Computed values

rev-vdW-DF2 run on C_Ti defect at a depth of 1.0 Å in Si-terminated C49-TiSi₂(021), axes a < c < b, C relaxes off the site (remark: this method missed its lab check on pure metals; the real surface would probably be partly covered by its own adatoms; metastable, as a structure with a displaced host atom lies lower) finished: substitution energy (C taken from gaseous CH4 minus 2 H2, Ti returned to solid Ti) = 4.61 eV, segregation energy (from the like site 4.5 Å deep, negative if this site is favored) = -0.90 eV
r2SCAN with semicore states run on amorphous ternary oxide containing indium and gallium in a mole ratio of 2 to 1, O atom (bonded to 3 In and 1 Ga at 1.86 to 2.55 Å), quenched sample no. 1, free of defects (remark: such values missed their lab check; a learned potential made the glass) finished: quadrupole coupling C_Q of ¹⁷O = -3.26 MHz